Computed values

Br3CuK2 in Pnma was studied in HSE06 hybrid DFT, where its high-frequency relative permittivity equals 2.99, its index of refraction (n) equals 1.73, its refractive index anisotropy (Δn) equals 0.045, its reflectance in the transparent region below the gap equals 0.071 and its electronic contribution to the polarizability equals 16.5 Å³ per formula unit.
Er2Cu(SO4)2(TeO3)2 in P-1 was studied in r2SCAN and HSE06, where its high-frequency relative permittivity equals 3.32, its ionic dielectric constant ε_ion equals 6.01, its index of refraction (n) equals 1.82, its refractive index anisotropy (Δn) equals 0.117, its reflectance in the transparent region below the gap equals 0.085 and its electronic contribution to the polarizability equals 28.6 Å³ per formula unit.
Within HSE06 hybrid DFT, MgB2C2 in Pnnm is found to have a high-frequency relative permittivity of 7.31, an index of refraction (n) of 2.70, a refractive index anisotropy (Δn) of 0.584, a reflectance in the transparent region below the gap of 0.212 and an electronic contribution to the polarizability of 7.44 Å³ per formula unit.
Within r2SCAN and PBEsol+U, MnNd4OSe6 in P63mc is found to have a high-frequency relative permittivity of 9.13, an ionic dielectric constant ε_ion of 14.4, an index of refraction (n) of 3.02, a refractive index anisotropy (Δn) of 0.048, a reflectance in the transparent region below the gap of 0.253 and an electronic contribution to the polarizability of 49.5 Å³ per formula unit.
LiCaCrF6 in P-31c was studied in r2SCAN+U and HSE06, where its high-frequency relative permittivity equals 2.16, its ionic dielectric constant ε_ion equals 3.95, its index of refraction (n) equals 1.47, its refractive index anisotropy (Δn) equals 0.010, its reflectance in the transparent region below the gap equals 0.036 and its electronic contribution to the polarizability equals 7.29 Å³ per formula unit.
Mo2O7Zn in P21 was studied in r2SCAN meta-GGA, where its high-frequency relative permittivity equals 3.56, its ionic dielectric constant ε_ion equals 4.66, its index of refraction (n) equals 1.89, its refractive index anisotropy (Δn) equals 0.099, its reflectance in the transparent region below the gap equals 0.094 and its electronic contribution to the polarizability equals 16.5 Å³ per formula unit.
Co3FeO16P4 in Pm was studied in r2SCAN+U and HSE06, where its high-frequency relative permittivity equals 4.03, its ionic dielectric constant ε_ion equals 8.61, its index of refraction (n) equals 2.01, its refractive index anisotropy (Δn) equals 0.287, its reflectance in the transparent region below the gap equals 0.112 and its electronic contribution to the polarizability equals 32.4 Å³ per formula unit.
MgO3Zn2 in Cc was studied in r2SCAN meta-GGA, where its high-frequency relative permittivity equals 3.69, its ionic dielectric constant ε_ion equals 3.90, its index of refraction (n) equals 1.92, its refractive index anisotropy (Δn) equals 0.009, its reflectance in the transparent region below the gap equals 0.100 and its electronic contribution to the polarizability equals 8.00 Å³ per formula unit.
Within HSE06 hybrid DFT, lithium hexafluoroplatinate(IV) (Li2PtF6) in P42/mnm is found to have a high-frequency relative permittivity of 2.47, an index of refraction (n) of 1.57, a refractive index anisotropy (Δn) of 0.051, a reflectance in the transparent region below the gap of 0.049 and an electronic contribution to the polarizability of 7.65 Å³ per formula unit. When it is measured, the refractive index is 1.566 (single crystal, least principal value).
Within r2SCAN and r2SCAN+rVV10, SrTeSe2 in Pm is found to have a high-frequency relative permittivity of 11.3, an ionic dielectric constant ε_ion of 16.9, an index of refraction (n) of 3.36, a refractive index anisotropy (Δn) of 1.404, a reflectance in the transparent region below the gap of 0.293 and an electronic contribution to the polarizability of 22.5 Å³ per formula unit.
Within HSE06 hybrid DFT, Mn3Nb6O11 in P-3m1 is found to have a high-frequency relative permittivity of 6.83, an index of refraction (n) of 2.61, a refractive index anisotropy (Δn) of 0.257, a reflectance in the transparent region below the gap of 0.200 and an electronic contribution to the polarizability of 38.7 Å³ per formula unit.
Sr2InTaO6 in P21/c was studied in r2SCAN meta-GGA, where its high-frequency relative permittivity equals 4.12, its ionic dielectric constant ε_ion equals 18.1, its index of refraction (n) equals 2.03, its refractive index anisotropy (Δn) equals 0.009, its reflectance in the transparent region below the gap equals 0.115 and its electronic contribution to the polarizability equals 16.3 Å³ per formula unit.
Within r2SCAN meta-GGA, K3YV2O8 in P-3m1 is found to have a high-frequency relative permittivity of 3.15, an index of refraction (n) of 1.77, a refractive index anisotropy (Δn) of 0.009, a reflectance in the transparent region below the gap of 0.078, an electronic contribution to the polarizability of 22.7 Å³ per formula unit and a highest longitudinal-optic (LO) polar mode frequency of 1011 cm⁻¹.
Within HSE06 hybrid DFT, Ag2SeTe3Y2 in Cm is found to have a high-frequency relative permittivity of 8.75, an index of refraction (n) of 2.96, a refractive index anisotropy (Δn) of 0.130, a reflectance in the transparent region below the gap of 0.245 and an electronic contribution to the polarizability of 38.5 Å³ per formula unit.
Within r2SCAN and r2SCAN+rVV10, cubic cesium tin bromide is found to have a high-frequency relative permittivity of 6.81, an ionic dielectric constant ε_ion of 54.3, an index of refraction (n) of 2.61, a refractive index anisotropy (Δn) of 0.000, a reflectance in the transparent region below the gap of 0.199 and an electronic contribution to the polarizability of 30.3 Å³ per formula unit.
Ba2Lu2O5 in Ima2 was studied in r2SCAN meta-GGA, where its high-frequency relative permittivity equals 3.79, its ionic dielectric constant ε_ion equals 11.9, its index of refraction (n) equals 1.95, its refractive index anisotropy (Δn) equals 0.010, its reflectance in the transparent region below the gap equals 0.103 and its electronic contribution to the polarizability equals 18.4 Å³ per formula unit.